Relaxed structures from a DFT study of SiH2Cl adsorbed on Si-terminated tetragonal WSi2(112) precovered with 18.5 W per nm²

They can include metastable forms and reference structures, such as a clean host or a free molecule. Learned potentials proposed many of the starting structures, and made any amorphous part.

A slab (ClH2Si61W47), relaxed in rev-vdW-DF2 with the first 48 atoms held:
111
Lattice="12.8777 0 0 -3.2607 9.6582 0 0 0 27.5" pbc="T T F"
Si 3.079 3.092 6
Si 9.518 3.092 6
Si -0.154 6.311 6
Si 6.285 6.311 6
Si 3.051 9.531 6
Si 9.49 9.531 6
Si 5.51 2.3 6.67
Si 11.949 2.3 6.67
Si 2.276 5.519 6.67
Si 8.715 5.519 6.67
Si -0.957 8.739 6.67
Si 5.482 8.739 6.67
W 1.479 1.485 7.322
W 7.918 1.485 7.322
W 4.685 4.705 7.322
W 11.124 4.705 7.322
W 1.451 7.924 7.322
W 7.89 7.924 7.322
Si 3.887 0.671 7.973
Si 10.326 0.671 7.973
Si 0.654 3.89 7.973
Si 7.093 3.89 7.973
Si 3.86 7.109 7.973
Si 10.299 7.109 7.973
Si 3.085 3.098 8.643
Si 9.524 3.098 8.643
Si -0.148 6.317 8.643
Si 6.29 6.317 8.643
Si 3.057 9.537 8.643
Si 9.496 9.537 8.643
W 5.493 2.283 9.294
W 11.932 2.283 9.294
W 2.26 5.503 9.294
W 8.699 5.503 9.294
W -0.973 8.722 9.294
W 5.465 8.722 9.294
Si 1.462 1.468 9.946
Si 7.901 1.468 9.946
Si 4.668 4.688 9.946
Si 11.107 4.688 9.946
Si 1.435 7.907 9.946
Si 7.874 7.907 9.946
Si 3.893 0.676 10.616
Si 10.332 0.676 10.616
Si 0.66 3.896 10.616
Si 7.099 3.896 10.616
Si 3.866 7.115 10.616
Si 10.304 7.115 10.616
W 3.073 3.079 11.3
W 9.509 3.081 11.274
W -0.156 6.309 11.306
W 6.267 6.309 11.274
W 3.052 9.519 11.314
W 9.476 9.533 11.305
Si 5.501 2.284 11.909
Si 8.708 5.523 11.858
Si -0.966 8.732 11.938
Si 5.444 8.701 11.949
Si 11.912 2.277 11.955
Si 2.256 5.486 11.961
Si 11.107 4.699 12.542
Si 1.465 1.49 12.608
Si 7.917 1.459 12.621
Si 4.682 4.688 12.592
Si 1.461 7.924 12.604
Si 7.867 7.918 12.569
W 3.924 0.667 13.225
W 7.112 3.937 13.151
W 10.304 7.16 13.22
W 10.309 0.685 13.268
W 0.66 3.9 13.268
W 3.851 7.074 13.272
Si -0.128 6.263 13.901
Si 9.423 9.546 13.919
Si 9.469 3.026 13.951
Si 3.07 3.095 13.954
Si 6.233 6.294 13.967
Si 3.089 9.487 14.032
Si 8.665 5.66 14.349
Si 5.799 2.298 14.505
Si 5.423 8.625 14.633
Si -0.936 8.875 14.618
Si 11.841 2.356 14.71
Si 2.185 5.432 14.764
W 10.968 4.76 15.092
W 1.388 1.565 15.21
W 4.856 4.586 15.242
W 7.827 7.867 15.199
W 1.436 8.037 15.219
W 7.981 1.323 15.399
W 3.88 1.499 15.967
W 7.969 3.94 16.003
W 10.512 0.629 16.081
W 0.41 4.016 16.221
W 3.783 6.855 16.227
W -0.878 6.92 16.282
W -2.86 8.971 16.404
W 6.595 6.072 16.729
W 9.3 6.264 16.739
W 2.912 3.931 16.837
W 10.383 3.063 16.895
W 3.036 9.42 16.878
W 5.965 2.771 17.054
W 5.508 8.52 17.098
W -0.27 1.696 17.342
W 1.505 6.2 17.305
W -0.428 9.215 17.344
Si 4.779 1.047 18.316
H 2.722 9.531 18.711
H 5.399 2.42 18.962
Cl 3.344 0.167 19.771

A slab (ClH2Si61W47), relaxed in rev-vdW-DF2 with the first 48 atoms held:
111
Lattice="12.8777 0 0 -3.2607 9.6582 0 0 0 27.5" pbc="T T F"
Si 3.079 3.092 6
Si 9.518 3.092 6
Si -0.154 6.311 6
Si 6.285 6.311 6
Si 3.051 9.531 6
Si 9.49 9.531 6
Si 5.51 2.3 6.67
Si 11.949 2.3 6.67
Si 2.276 5.519 6.67
Si 8.715 5.519 6.67
Si -0.957 8.739 6.67
Si 5.482 8.739 6.67
W 1.479 1.485 7.322
W 7.918 1.485 7.322
W 4.685 4.705 7.322
W 11.124 4.705 7.322
W 1.451 7.924 7.322
W 7.89 7.924 7.322
Si 3.887 0.671 7.973
Si 10.326 0.671 7.973
Si 0.654 3.89 7.973
Si 7.093 3.89 7.973
Si 3.86 7.109 7.973
Si 10.299 7.109 7.973
Si 3.085 3.098 8.643
Si 9.524 3.098 8.643
Si -0.148 6.317 8.643
Si 6.29 6.317 8.643
Si 3.057 9.537 8.643
Si 9.496 9.537 8.643
W 5.493 2.283 9.294
W 11.932 2.283 9.294
W 2.26 5.503 9.294
W 8.699 5.503 9.294
W -0.973 8.722 9.294
W 5.465 8.722 9.294
Si 1.462 1.468 9.946
Si 7.901 1.468 9.946
Si 4.668 4.688 9.946
Si 11.107 4.688 9.946
Si 1.435 7.907 9.946
Si 7.874 7.907 9.946
Si 3.893 0.676 10.616
Si 10.332 0.676 10.616
Si 0.66 3.896 10.616
Si 7.099 3.896 10.616
Si 3.866 7.115 10.616
Si 10.304 7.115 10.616
W 3.074 3.081 11.293
W 9.503 3.082 11.275
W -0.156 6.309 11.287
W 6.273 6.305 11.276
W 3.048 9.517 11.302
W 9.48 9.539 11.307
Si 5.495 2.271 11.925
Si 8.697 5.505 11.895
Si 5.452 8.706 11.943
Si 11.908 2.284 11.956
Si 2.259 5.481 11.955
Si -0.981 8.725 11.952
Si 11.1 4.706 12.537
Si 1.468 1.505 12.595
Si 7.917 1.463 12.617
Si 4.693 4.686 12.578
Si 1.464 7.917 12.573
Si 7.891 7.913 12.575
W 7.11 3.898 13.203
W 10.301 7.143 13.223
W 3.905 0.673 13.271
W 10.31 0.68 13.256
W 0.642 3.913 13.261
W 3.869 7.078 13.274
Si -0.101 6.279 13.888
Si 6.28 6.325 13.941
Si 9.432 9.579 13.932
Si 9.464 3.021 14.017
Si 3.131 3.082 13.968
Si 3.082 9.505 14.004
Si 8.658 5.599 14.446
Si 5.616 2.229 14.581
Si 5.453 8.668 14.617
Si -0.958 8.822 14.603
Si 11.904 2.369 14.714
Si 2.232 5.423 14.756
W 11.012 4.792 15.091
W 1.514 7.914 15.141
W 1.444 1.655 15.173
W 4.896 4.625 15.17
W 7.884 7.894 15.204
W 7.967 1.339 15.367
W 7.565 3.849 16.014
W 10.549 0.612 16.05
W 3.792 0.826 16.162
W 0.429 4.019 16.247
W 3.96 6.87 16.169
W -0.87 6.933 16.303
W -2.819 9.144 16.425
W 2.974 3.662 16.636
W 6.649 6.148 16.72
W 10.291 3.042 16.778
W 9.385 6.22 16.755
W 2.93 9.395 16.867
W 5.544 2.406 17.03
W 5.547 8.628 17.108
W 1.717 6.308 17.27
W -0.321 1.839 17.501
W 0.41 8.516 17.859
Si -2.037 7.841 18.435
H -0.554 8.436 19.401
Cl -0.018 1.832 19.745
H 10.257 7.487 19.771

A slab (ClH2Si61W47), relaxed in rev-vdW-DF2 with the first 48 atoms held:
111
Lattice="12.8777 0 0 -3.2607 9.6582 0 0 0 27.5" pbc="T T F"
Si 3.079 3.092 6
Si 9.518 3.092 6
Si -0.154 6.311 6
Si 6.285 6.311 6
Si 3.051 9.531 6
Si 9.49 9.531 6
Si 5.51 2.3 6.67
Si 11.949 2.3 6.67
Si 2.276 5.519 6.67
Si 8.715 5.519 6.67
Si -0.957 8.739 6.67
Si 5.482 8.739 6.67
W 1.479 1.485 7.322
W 7.918 1.485 7.322
W 4.685 4.705 7.322
W 11.124 4.705 7.322
W 1.451 7.924 7.322
W 7.89 7.924 7.322
Si 3.887 0.671 7.973
Si 10.326 0.671 7.973
Si 0.654 3.89 7.973
Si 7.093 3.89 7.973
Si 3.86 7.109 7.973
Si 10.299 7.109 7.973
Si 3.085 3.098 8.643
Si 9.524 3.098 8.643
Si -0.148 6.317 8.643
Si 6.29 6.317 8.643
Si 3.057 9.537 8.643
Si 9.496 9.537 8.643
W 5.493 2.283 9.294
W 11.932 2.283 9.294
W 2.26 5.503 9.294
W 8.699 5.503 9.294
W -0.973 8.722 9.294
W 5.465 8.722 9.294
Si 1.462 1.468 9.946
Si 7.901 1.468 9.946
Si 4.668 4.688 9.946
Si 11.107 4.688 9.946
Si 1.435 7.907 9.946
Si 7.874 7.907 9.946
Si 3.893 0.676 10.616
Si 10.332 0.676 10.616
Si 0.66 3.896 10.616
Si 7.099 3.896 10.616
Si 3.866 7.115 10.616
Si 10.304 7.115 10.616
W 3.072 3.082 11.295
W 9.507 3.08 11.274
W -0.155 6.305 11.302
W 6.269 6.308 11.276
W 3.052 9.517 11.31
W 9.477 9.534 11.299
Si 5.501 2.278 11.919
Si 8.709 5.522 11.87
Si -0.971 8.729 11.944
Si 11.912 2.276 11.959
Si 2.252 5.485 11.964
Si 5.444 8.7 11.955
Si 11.105 4.7 12.541
Si 1.462 1.489 12.606
Si 7.926 1.457 12.619
Si 4.683 4.69 12.589
Si 1.461 7.921 12.59
Si 7.871 7.918 12.572
W 3.918 0.664 13.207
W 7.124 3.932 13.167
W 10.294 7.148 13.213
W 10.317 0.681 13.267
W 0.653 3.899 13.274
W 3.855 7.071 13.275
Si -0.14 6.28 13.911
Si 9.435 9.537 13.929
Si 9.467 3.032 13.982
Si 3.061 3.099 13.951
Si 6.253 6.304 13.963
Si 3.078 9.486 14.021
Si 8.67 5.626 14.388
Si 5.814 2.325 14.534
Si -0.93 8.869 14.638
Si 11.852 2.345 14.713
Si 5.422 8.616 14.652
Si 2.183 5.435 14.767
W 10.985 4.763 15.093
W 1.382 1.562 15.213
W 4.845 4.623 15.214
W 7.851 7.873 15.204
W 1.418 8.019 15.2
W 7.997 1.331 15.355
W 3.897 1.472 15.91
W 7.741 3.885 16.032
W 10.489 0.628 16.076
W 0.431 4.002 16.23
W 3.79 6.872 16.223
W -0.873 6.884 16.331
W -2.836 8.969 16.431
W 6.566 6.131 16.732
W 9.276 6.198 16.75
W 2.957 3.904 16.817
W 2.949 9.472 16.847
W 10.289 3.067 16.85
W 5.422 8.598 17.131
W 5.832 2.566 17.152
W -0.321 1.69 17.33
W 1.505 6.191 17.306
W -0.266 9.191 17.283
Si 5.57 0.681 19.013
H 5.41 2.373 18.993
Cl 3.352 0.172 19.626
H 6.005 0.629 20.444

A slab (ClH2Si61W47), relaxed in rev-vdW-DF2 with the first 48 atoms held:
111
Lattice="12.8777 0 0 -3.2607 9.6582 0 0 0 27.5" pbc="T T F"
Si 3.079 3.092 6
Si 9.518 3.092 6
Si -0.154 6.311 6
Si 6.285 6.311 6
Si 3.051 9.531 6
Si 9.49 9.531 6
Si 5.51 2.3 6.67
Si 11.949 2.3 6.67
Si 2.276 5.519 6.67
Si 8.715 5.519 6.67
Si -0.957 8.739 6.67
Si 5.482 8.739 6.67
W 1.479 1.485 7.322
W 7.918 1.485 7.322
W 4.685 4.705 7.322
W 11.124 4.705 7.322
W 1.451 7.924 7.322
W 7.89 7.924 7.322
Si 3.887 0.671 7.973
Si 10.326 0.671 7.973
Si 0.654 3.89 7.973
Si 7.093 3.89 7.973
Si 3.86 7.109 7.973
Si 10.299 7.109 7.973
Si 3.085 3.098 8.643
Si 9.524 3.098 8.643
Si -0.148 6.317 8.643
Si 6.29 6.317 8.643
Si 3.057 9.537 8.643
Si 9.496 9.537 8.643
W 5.493 2.283 9.294
W 11.932 2.283 9.294
W 2.26 5.503 9.294
W 8.699 5.503 9.294
W -0.973 8.722 9.294
W 5.465 8.722 9.294
Si 1.462 1.468 9.946
Si 7.901 1.468 9.946
Si 4.668 4.688 9.946
Si 11.107 4.688 9.946
Si 1.435 7.907 9.946
Si 7.874 7.907 9.946
Si 3.893 0.676 10.616
Si 10.332 0.676 10.616
Si 0.66 3.896 10.616
Si 7.099 3.896 10.616
Si 3.866 7.115 10.616
Si 10.304 7.115 10.616
W 3.069 3.082 11.31
W 9.51 3.085 11.267
W -0.151 6.3 11.305
W 6.265 6.305 11.28
W 3.049 9.523 11.292
W 9.476 9.533 11.297
Si 5.497 2.283 11.919
Si 8.707 5.522 11.867
Si -0.976 8.728 11.944
Si 5.444 8.702 11.946
Si 11.913 2.279 11.962
Si 2.25 5.479 11.979
Si 11.111 4.703 12.546
Si 1.461 1.483 12.598
Si 7.921 1.467 12.597
Si 4.676 4.7 12.605
Si 1.458 7.924 12.575
Si 7.876 7.908 12.57
W 3.912 0.664 13.214
W 10.306 0.677 13.247
W 7.115 3.929 13.177
W 10.303 7.153 13.222
W 0.661 3.892 13.317
W 3.852 7.1 13.266
Si 9.496 3.037 13.935
Si -0.096 6.276 13.919
Si 9.415 9.533 13.93
Si 3.071 3.085 13.954
Si 6.226 6.293 13.981
Si 3.08 9.525 13.963
Si 8.691 5.647 14.371
Si 5.784 2.339 14.561
Si 5.429 8.643 14.614
Si -0.905 8.852 14.663
Si 11.877 2.367 14.753
Si 2.178 5.362 14.902
W 11.015 4.734 15.092
W 1.373 1.511 15.167
W 4.814 4.617 15.25
W 7.822 7.858 15.209
W 1.476 8.028 15.158
W 7.99 1.358 15.329
W 10.492 0.616 16.04
W 3.914 1.504 15.984
W 7.839 3.892 15.981
W 3.793 6.983 16.203
W -0.983 6.841 16.275
W 0.488 3.912 16.394
W -2.887 9.003 16.43
W 6.19 0.039 16.725
W 6.499 6.128 16.735
W 9.177 6.168 16.763
W 10.31 3.068 16.852
W 5.431 8.667 17.091
W 5.828 2.772 17.165
W 2.997 4.397 17.212
W -0.239 9.105 17.286
W 1.442 6.625 17.359
W -0.415 1.546 17.545
Si 2.066 2.03 17.689
H 0.809 8.067 18.512
Cl 4.726 3.808 19.035
H 12.37 1.337 19.278

A slab (ClH2Si61W47), relaxed in rev-vdW-DF2 with the first 48 atoms held:
111
Lattice="12.8777 0 0 -3.2607 9.6582 0 0 0 27.5" pbc="T T F"
Si 3.079 3.092 6
Si 9.518 3.092 6
Si -0.154 6.311 6
Si 6.285 6.311 6
Si 3.051 9.531 6
Si 9.49 9.531 6
Si 5.51 2.3 6.67
Si 11.949 2.3 6.67
Si 2.276 5.519 6.67
Si 8.715 5.519 6.67
Si -0.957 8.739 6.67
Si 5.482 8.739 6.67
W 1.479 1.485 7.322
W 7.918 1.485 7.322
W 4.685 4.705 7.322
W 11.124 4.705 7.322
W 1.451 7.924 7.322
W 7.89 7.924 7.322
Si 3.887 0.671 7.973
Si 10.326 0.671 7.973
Si 0.654 3.89 7.973
Si 7.093 3.89 7.973
Si 3.86 7.109 7.973
Si 10.299 7.109 7.973
Si 3.085 3.098 8.643
Si 9.524 3.098 8.643
Si -0.148 6.317 8.643
Si 6.29 6.317 8.643
Si 3.057 9.537 8.643
Si 9.496 9.537 8.643
W 5.493 2.283 9.294
W 11.932 2.283 9.294
W 2.26 5.503 9.294
W 8.699 5.503 9.294
W -0.973 8.722 9.294
W 5.465 8.722 9.294
Si 1.462 1.468 9.946
Si 7.901 1.468 9.946
Si 4.668 4.688 9.946
Si 11.107 4.688 9.946
Si 1.435 7.907 9.946
Si 7.874 7.907 9.946
Si 3.893 0.676 10.616
Si 10.332 0.676 10.616
Si 0.66 3.896 10.616
Si 7.099 3.896 10.616
Si 3.866 7.115 10.616
Si 10.304 7.115 10.616
W 3.071 3.082 11.305
W 9.509 3.076 11.273
W -0.154 6.306 11.309
W 6.266 6.314 11.269
W 3.053 9.515 11.316
W 9.475 9.533 11.299
Si 5.501 2.286 11.91
Si 8.717 5.529 11.862
Si -0.972 8.729 11.946
Si 11.909 2.269 11.964
Si 2.248 5.48 11.973
Si 5.443 8.701 11.956
Si 11.108 4.696 12.546
Si 1.455 1.486 12.618
Si 7.917 1.46 12.62
Si 4.682 4.689 12.585
Si 1.459 7.918 12.602
Si 7.881 7.925 12.564
W 7.112 3.957 13.136
W 3.926 0.665 13.198
W 10.297 7.154 13.216
W 10.305 0.672 13.29
W 0.658 3.886 13.277
W 3.849 7.07 13.291
Si 9.462 3.022 13.933
Si -0.136 6.258 13.915
Si 6.274 6.332 13.912
Si 9.435 9.541 13.944
Si 3.081 3.086 13.973
Si 3.086 9.491 14.025
Si 8.661 5.639 14.373
Si 5.865 2.339 14.537
Si 11.82 2.319 14.746
Si 5.435 8.591 14.659
Si -0.915 8.898 14.659
Si 2.201 5.423 14.806
W 10.922 4.734 15.094
W 1.386 1.562 15.219
W 4.922 4.668 15.202
W 7.858 7.872 15.2
W 1.457 8.025 15.224
W 8.021 1.272 15.429
W 3.953 1.347 15.882
W 7.909 3.844 15.978
W 10.516 0.589 16.15
W 0.347 4.073 16.179
W 3.755 6.859 16.246
W -0.92 6.889 16.28
W -2.853 8.993 16.453
W 6.557 6.084 16.704
W 3.125 3.701 16.79
W 9.263 6.216 16.754
W 2.935 9.54 16.835
W 10.382 3.007 16.925
W 5.845 2.608 17.062
W 5.419 8.518 17.129
W 1.338 6.138 17.348
W -0.274 9.141 17.252
W -0.199 1.77 17.446
Si 1.232 3.682 18.43
H 2.923 3.42 18.652
H 0.563 2.354 19.193
Cl 1.103 5.392 19.815
